PtHgF6 (R-3) by DFT-PBEsol => elastic constant C33 54.00 GPa, elastic constant C44 21.04 GPa, Poisson's ratio (Hill average) 0.345, longitudinal speed of sound in a polycrystal 2.504 km/s
TlVF6 (R-3, no. 148), cell parameters taken from TlCrF6 by DFT-PBEsol => elastic constant C33 67.77 GPa, elastic constant C44 11.52 GPa, Poisson's ratio (Hill average) 0.356, longitudinal speed of sound in a polycrystal 3.268 km/s, transverse speed of sound in a polycrystal 1.546 km/s, elastic Debye temperature 217.1 K
Ba5Ga6 (P-6m2, no. 187) by DFT (r2SCAN) => elastic constant C33 55.76 GPa, elastic constant C44 16.74 GPa, Poisson's ratio (Hill average) 0.239, longitudinal speed of sound in a polycrystal 3.206 km/s, transverse speed of sound in a polycrystal 1.878 km/s, elastic Debye temperature 197.9 K
AuGaS2 (P4_2/m, no. 84) by DFT (r2SCAN) => elastic constant C33 64.96 GPa, elastic constant C44 5.46 GPa, Poisson's ratio (Hill average) 0.233, longitudinal speed of sound in a polycrystal 1.873 km/s, transverse speed of sound in a polycrystal 1.105 km/s, elastic Debye temperature 119.2 K
BaAu3Cu2 (P6/mmm) by HSEsol (remark: doubtful: it relaxed to a cell whose proportions differ from the given one's by over 8%) => elastic constant C33 148.6 GPa, elastic constant C44 31.46 GPa, Poisson's ratio (Hill average) 0.374, longitudinal speed of sound in a polycrystal 3.299 km/s, transverse speed of sound in a polycrystal 1.479 km/s, elastic Debye temperature 185.2 K
ZrS2 (P6_3mc, no. 186), cell parameters taken from ZrSe2 by r²SCAN+D3(BJ) => elastic constant C33 5.78 GPa, elastic constant C44 3.71 GPa, Poisson's ratio (Hill average) 0.137
ZnZrPd2 (P63/mmc), on the lattice of MgZrPd2 by DFT (r2SCAN) => elastic constant C33 206.5 GPa, elastic constant C44 26.48 GPa, Poisson's ratio (Hill average) 0.359, longitudinal speed of sound in a polycrystal 4.399 km/s, transverse speed of sound in a polycrystal 2.061 km/s, elastic Debye temperature 264.3 K
Mg3PtAu2 (P4/mmm) by DFT (LDA) => elastic constant C33 142.4 GPa, elastic constant C44 79.64 GPa, Poisson's ratio (Hill average) 0.331